Computed values

formula	space group	case	functional	result	lab value
Ba2AgMg	Amm2	-	DFT (r2SCAN)	density of states within about 0.2 eV of the Fermi level 0.787 states/eV per atom; mean Fermi velocity 3.450 10⁵ m/s; shear modulus (Hill average) 6.91 GPa; Young's modulus (Hill average) 18.25 GPa; Poisson's ratio (Hill average) 0.320; longitudinal speed of sound in a polycrystal 2.509 km/s	-
W3Te	Pm-3n	in the Nb3Te lattice	DFT (LDA)	density of states within about 0.2 eV of the Fermi level 0.680 states/eV per atom	-
gamma-TiAl	P4/mmm	-	DFT (r2SCAN)	density of states within about 0.2 eV of the Fermi level 0.791 states/eV per atom; mean Fermi velocity 4.109 10⁵ m/s; shear modulus (Hill average) 76.98 GPa; Young's modulus (Hill average) 190.7 GPa; Poisson's ratio (Hill average) 0.239; longitudinal speed of sound in a polycrystal 7.612 km/s	TiAl (γ, P4/mmm): shear modulus = 70.1 GPa, Young's modulus = 170 GPa (approximate value), Poisson's ratio = 0.238
PdPtF6	R-3	-	OFR2	density of states within about 0.2 eV of the Fermi level 1.075 states/eV per atom	-
Cd2Zn3Al	R-3m	-	N12	density of states within about 0.2 eV of the Fermi level 0.331 states/eV per atom	-
MgNiGa	I4mm	-	DFT (r2SCAN)	density of states within about 0.2 eV of the Fermi level 0.361 states/eV per atom; mean Fermi velocity 6.132 10⁵ m/s; shear modulus (Hill average) 48.62 GPa; Young's modulus (Hill average) 123.7 GPa; elastic constant C11 133.8 GPa; elastic constant C12 91.94 GPa	-
Ti5Mo	P-1	-	optB88-vdW	density of states within about 0.2 eV of the Fermi level 1.279 states/eV per atom	-
PtCd3	P4/mmm	on the lattice of PtAu3	HSE12s	density of states within about 0.2 eV of the Fermi level 0.268 states/eV per atom	-
Au2HgGeTe4	I-42m	-0.5% uniaxial strain along [100]	r2SCAN+SOC	density of states within about 0.2 eV of the Fermi level 0.099 states/eV per atom	-
IrPtNi2Ge2	P4mm	-	HSE12s	density of states within about 0.2 eV of the Fermi level 0.353 states/eV per atom	-
Ta2VC3	P-3m1	-	DFT-PBEsol	density of states within about 0.2 eV of the Fermi level 0.390 states/eV per atom; shear modulus (Hill average) 218.8 GPa; Young's modulus (Hill average) 537.8 GPa; elastic constant C11 611.5 GPa; elastic constant C12 166.3 GPa; elastic constant C13 215.7 GPa	-
HfPd6In	P4/mmm	-	DFT-PBEsol	density of states within about 0.2 eV of the Fermi level 0.408 states/eV per atom; shear modulus (Hill average) 74.07 GPa; Young's modulus (Hill average) 196.0 GPa; elastic constant C11 250.0 GPa; elastic constant C12 155.0 GPa; elastic constant C13 152.2 GPa	-
full-Heusler ScAu2Al	-	-	PBEsol+SOC	density of states within about 0.2 eV of the Fermi level 0.455 states/eV per atom; mean Fermi velocity 6.790 10⁵ m/s	-
V4FeW3	Im-3m	-	TASK	density of states within about 0.2 eV of the Fermi level 0.439 states/eV per atom	-
Hf4PtPd	P4/mmm	-	optB88-vdW	density of states within about 0.2 eV of the Fermi level 0.575 states/eV per atom	-
Hf2ZnN	P6_3/mmc	P = 3 GPa	DFT-PBEsol	density of states within about 0.2 eV of the Fermi level 0.407 states/eV per atom	-
LaTiPt2Al	I-4m2	on the lattice of SrTiPt2Al	DFT (r2SCAN)	density of states within about 0.2 eV of the Fermi level 1.004 states/eV per atom; Drude plasma energy (mean over directions) 2.974 eV; Drude plasma energy (in the basal plane) 3.467 eV; Drude plasma energy (along c) 1.579 eV; resistivity times mean free path, ρλ (mean over directions) 16.95 10⁻¹⁶ Ω m²; resistivity times mean free path, ρλ (in the basal plane) 12.71 10⁻¹⁶ Ω m²	-
W2MoGeC4	P3m1	-0.5% (11-20) biaxial strain	DFT-PBEsol	density of states within about 0.2 eV of the Fermi level 0.501 states/eV per atom; energy relative to the unstrained cell 0.612 meV/atom; mean in-plane stress, positive in tension -1.643 GPa	-
TaW3Ru2	Cmm2	-	HISS	density of states within about 0.2 eV of the Fermi level 0.590 states/eV per atom	-
Ti4AlSiC2	P-6m2	-	HISS+SOC	density of states within about 0.2 eV of the Fermi level 0.287 states/eV per atom	-
Pt5Sn2	P4/mmm	-	WC	density of states within about 0.2 eV of the Fermi level 0.203 states/eV per atom	-
PtRuAl2	Fm-3m	in the PtNiAl2 lattice	DFT (LDA)	density of states within about 0.2 eV of the Fermi level 0.267 states/eV per atom; mean Fermi velocity 5.016 10⁵ m/s	-
HfRu4Pt	F-43m	-	hybrid DFT (HSE06)	density of states within about 0.2 eV of the Fermi level 0.901 states/eV per atom	-
NbZr3C2N2	Cmmm	-	r2SCAN+SOC	density of states within about 0.2 eV of the Fermi level 0.311 states/eV per atom	-